According to r2SCAN with HSE06 band edges, interstitial Fe in α-Al2O3 in R-3c (remark: a lower state may be missing; an unsure finite-size correction) has a zero-phonon transition energy for electron capture by the q = +3 defect of 6.02 eV, a lattice relaxation energy for electron capture by the +3 charge state of 1.10 eV, a mean phonon energy ħω for electron capture at q = +3 of 91 meV, a Huang–Rhys factor (lower bound) for electron capture in the +3 charge state of 12.0, a classical energy barrier to non-radiative electron capture by the defect in charge state +3 of 5.51 eV and a spectral width of the emission at T = 300 K (e⁻ capture, initial q = +3) of 0.77 eV.

At the ωB97M-V/SMD//B3LYP-D4 level, Si-N bond scission by aqueous HF in Si(NHSiH3)(OH)2-NHSiH3 (a model cluster for Si3N4) (3 additional explicit H₂O, etchant at 1 mol L⁻¹, associative reaction path) (remark: this method missed its lab check) shows a relative Gibbs energy of the pre-reactive complex (25 °C, separated reactants as zero) of 34.3 kJ/mol, a ΔG_TS1 relative to the sum of the isolated reactants (Si–F bond making, T = 25 °C) of 52.4 kJ/mol, a free energy of intermediate 1 (adduct) at 25 °C with respect to the separated reactants of -13.3 kJ/mol, a Gibbs free energy change from the separated reactants to the second intermediate, an adduct, at 25 °C of -8.1 kJ/mol, a relative free energy of TS2 at 25 °C (Si-N cleavage, separated reactants taken as zero) of -4.5 kJ/mol and a G_rel of the product complex (25 °C, reference: infinitely separated reactants) of -31.3 kJ/mol.

At the r2SCAN+rVV10//rev-vdW-DF2 level, *NH2 + *O → *NH + *OH on Ru(10-15) (remark: the same calculation in rev-vdW-DF2 missed its lab check) shows a barrier height from the separately adsorbed reactants of 1.61 eV.

According to ωB97M-V//ωB97X-D3(BJ), the gas-phase ion-pair formation e⁻ + Cu(vtms) → Cu⁻ + SiMe3(vinyl)⁺ + e⁻ (vtms: vinyltrimethylsilane) (remark: not checked against measurements) has a thermochemical threshold at 0 K of 8.37 eV.

According to B2GP-PLYP-D3(BJ)//ωB97X-D3(BJ), the gas-phase dissociative electron attachment e⁻ + MoCpBr2 → MoCpBr⁻ + Br (remark: not checked against measurements) has a thermochemical threshold at 0 K of 2.24 eV.

According to PBEsol + Boltzmann transport, O-terminated fcc Cu(110) (ordered 1×1 adlayer, θ = 1 ML) (1×1 surface unit cell) (remark: the same calculation in r2SCAN missed its lab check; the layer's order was imposed; the layer has no moiré or disorder to scatter from) has a diffuse scattering fraction 1 - p (0 for specular scattering) of 0.271, a (ρ_film − ρ_0)·t/2 for a thick film with two identical surfaces, averaged over current directions of 3.55 μΩ cm nm, a thickness-normalised excess resistivity Δρ·d for one surface of a thick film, current in the [1-10] direction of 3.00 μΩ cm nm and a thickness-normalised excess resistivity Δρ·d for one surface of a thick film, current in the [001] direction of 4.11 μΩ cm nm.

According to scalar-relativistic r2SCAN, the isolated neutral K–Rh diatomic system (lowest state found, positive when the dipole vector (− to +) points toward Rh) has a dipole moment at a separation of 0.6 Å of -1.81 D, a dipole moment at a separation of 0.7 Å of -2.32 D, a dipole moment at a separation of 0.8 Å of -1.25 D, a dipole moment at a separation of 0.9 Å of 0.38 D, a dipole moment at a separation of 1 Å of 1.37 D and a dipole moment at a separation of 1.1 Å of 1.70 D.

According to PBEsol, the chlorine interstitial (Cl_i) in cubic C in #227 (charge state -1) (remark: from a small supercell, whose images affect the defect strongly) has a nearest-neighbor Cl–C distance of 1.46 Å, a Cl–C stretching force constant for the nearest C atom of 60.1 eV/Å², a distance from Cl to each of its 2nd to 3rd closest C neighbors of 1.68 Å and a radial force constant k_r between Cl and each of the 2nd to 3rd closest neighbouring C atoms of 12.7 eV/Å².

At the HSE06-D3(BJ)//r2SCAN+rVV10 level, the reaction GeH4(g) → GeH3* + H* (dissociative adsorption) at two neighbouring top atoms (bare Si and bare Si) on otherwise H-covered 4H-SiC(0001) (0.98 nm² cell) (remark: not checked against measurements; its electronic state is in doubt; other bonds change too) shows an energy of reaction, from isolated reactants to product of -2.16 eV.

According to r2SCAN, an In atom (bonded to 6 O; to 5 O without the defect; 2.97 Å from the defect) at an O vacancy holding two H (charge +2; as one H on metal and a hydroxyl; the missing O was bonded to 1 In and 2 Ga; nearest metals In at 2.0 Å, Ga at 2.2 Å, Ga at 2.2 Å, Ga at 3.2 Å and In at 3.3 Å) in amorphous In-Ga oxide (In:Ga = 1:1) (remark: such values missed their lab check, which had only other elements; a learned potential made the glass; the structure isn't a minimum in HSE06) has a C_Q(¹¹⁵In) of -314 MHz and an EFG asymmetry parameter η of 0.63.

According to r2SCAN, hydrogen replacing oxygen (HO) in triclinic ZrHfO4 in #2 (ordered alloy, host site 2i (neighbors: 1 × Hf, 2 × Zr, 1 × O, ⟨d⟩ = 2.20 Å)) (remark: this charge state isn't settled) has a Bader charge of the H atom in charge state -2 of -0.65 e.

At the rev-vdW-DF2 level, Ni(cyclo[C(CHCH3)CHCHCHCH]) adsorbed on Ni-terminated δ-Ni2Si(100) (axes b < a < c) shows a d(Ni_ads–Si_surf), shortest of 2.28 Å, a shortest bond between an Ni atom of the adsorbate and an Ni atom of the surface of 2.42 Å, a d(C_ads–Ni_surf), shortest of 2.04 Å, a d_max(C-C) within the adsorbate of 1.51 Å and a largest Ni-C bond length inside the adsorbate of 2.10 Å.

According to r2SCAN+rVV10, layer-ordered wurtzite AlN with In on 25% of cation sites, all in every second (0001) cation layer (stress: 0, cell: Al36In12N48, polarization switching: homogeneous, path: via layered hexagonal) (remark: this method missed its lab check; real films switch at far lower fields) has an ideal coercive field from the steepest point of the switching energy profile, forward of 41.9 MV/cm and an intrinsic coercive field from max. dE/dP along the path, backward switching of 41.9 MV/cm.

According to r2SCAN, a Ga atom (bonded to 5 O; 3.11 Å from the defect) at an O vacancy (charge +2; the missing O was bonded to 3 In and 1 Zn; nearest metals In at 2.2 Å, In at 2.3 Å, In at 2.6 Å, Zn at 2.7 Å and Ga at 3.1 Å) in a-InGaZnO4 (cooling rate 3 K/ps) (remark: such values missed their lab check; a learned potential made the glass) has a C_Q(⁷¹Ga) of 20.3 MHz and an EFG asymmetry parameter η of 0.16.

According to r2SCAN+rVV10, the reaction Si-O + HF → Si-F + H-O of one molecule with one Si-O bond in BPSG with an atomic ratio B:P:Si = 3:2:14 (modeled as Si28B6P4O75) (scission of a representative 1.62 Å bond, with 4 O around the attacked silicon and 2 Si subtending 143° at the leaving oxygen) (remark: barely checked against measurements; the glass is a bond-switching model; probably about 0.2 eV too low, to judge by coupled cluster on molecules; the highest of 2 saddles) has a saddle-point energy (isolated molecule + pristine glass taken as zero) of 0.94 eV and an E_TS − E(lowest state of the molecule beside the bond) of 1.26 eV.

According to r2SCAN+rVV10, the band of the O-H stretch of hydrogen-bonded OH bonded to Si (the highest in wavenumber of 3 such; one mode per cell) at the reacting site after the step O-H* + Si(nPr)(OMe)3 → O-Si(nPr)(OMe)2* + MeOH on hydroxylated α-cristobalite SiO2(101) (single silanols, 4.9 OH/nm²) (1.6 nm² supercell) (remark: such values missed their lab check in r2SCAN+rVV10; the product may have lower forms) has a harmonic frequency of 3632 cm^-1 and a harmonic vibrational frequency upon H-to-D isotopic substitution of 2646 cm^-1.